formula & space group & system & functional & maximum long-time d-shell magnetic moment in the paramagnetic phase [μB] & max. instantaneous d moment [μB] & quasiparticle mass enhancement factor m*/mb \\
\hline
Fe₃PdB₂ & Fmm2 & - & PBEsol+DMFT & 1.729 & 2.304 & 3.373 \\
C54 titanium disilicide & Fddd & under uniaxial strain of +2.4% in the [001] direction & PBEsol+DMFT & 0.088 & 1.640 & 1.099 \\